First-principles data

bare ruthenium(0001) versus amorphous SiO₂, OH coverage 4.1 nm⁻², initial uptake of bis(cyclopentadienyl)ruthenium after the inhibitor butanal (100 Pa; a full layer wherever it stays), 10 Pa precursor partial pressure
functional: transition-state theory on r2SCAN+rVV10 (no better than guessing on published processes)
remark: this method missed its lab check on sticking probabilities; first steps on ideal surfaces, not a film's selectivity; one patch of a glass that a learned potential made; the slab has a lower form; this approach missed its lab check on selectivity; uptake on Ru(0001) may be too high
log10 of the uptake rate on Ru(0001) over that on SiO2 (150 °C): 1.9
log10 of the uptake rate on Ru(0001) over that on SiO2 (250 °C): 0.6
log10 of the uptake rate on Ru(0001) over that on SiO2 (350 °C): -0.2